DFT results

MgSiAsP (I212121) by r2SCANh → volume 22 Å³ per atom
MgZnSe2 (P-4m2) by DFT-r2SCAN → energy of formation -1.1 eV per atom
antiperovskite Fe3RhN, wavelength: 5000, thickness: 10 by r2SCAN, for the best-conducting or the mean polarisation (remark: above a zero of ε1 at 0.59 eV that is too damped to count) → energy of the lowest plasmon for the best-conducting or the mean polarisation 9.29 eV
AgZn2GaS4 (I-42m) by r2SCAN+rVV10 → density 4.48 g/cm³, energy above competing phases 9 meV/atom, cohesive energy 3.52 eV/atom
Ca5Sn2As6 (Pbam) by r2SCAN+rVV10 → density 4.46 g/cm³, energy above competing phases -15 meV/atom, cohesive energy 3.85 eV/atom
InSn2Br5(213) surface (I4/mcm) by r2SCAN+rVV10 → surface energy 0.2 J/m²
Sc4S3 (Cmmm) by r2SCAN, from the optical spectrum → plasma energy of the free electrons 2.92 eV
double perovskite K2LiInF6 by DD-r2SCANH with spin-orbit coupling → excess of the least direct gap over the band gap by DD-r2SCANH 0.00 eV
Y3ZrN4 (Cmmm) by DFT-r2SCAN → resistivity at 300 K of a square wire 8 nm wide in r2SCAN 34.1 μΩ cm
Ga2Te2Se (Cc), temperature: 300 by Boltzmann equation in r2SCAN+rVV10 → mean lattice thermal conductivity at 300 K by the Boltzmann equation in r2SCAN 3.21 W/(m K), lattice thermal conductivity in its worst direction at 300 K by the Boltzmann equation in r2SCAN 2.86 W/(m K), ratio of the best direction's lattice thermal conductivity to the worst's at 300 K by the Boltzmann equation in r2SCAN 1.35, mean width of the phonons, as a share of their frequency, at 300 K by the Boltzmann equation in r2SCAN 1.32 %, share of the lattice thermal conductivity that is tunnelling between modes at 300 K by the Boltzmann equation in r2SCAN 2.02 %
YSn2 (Cmmm) by r2SCAN, for the best-conducting or the mean polarisation (remark: above a zero of ε1 at 1.13 eV that is too damped to count) → energy of the lowest plasmon for the best-conducting or the mean polarisation 13.83 eV
Ti2SnO6 (P-421m) by r2SCANh → energy of formation -2.8 eV per atom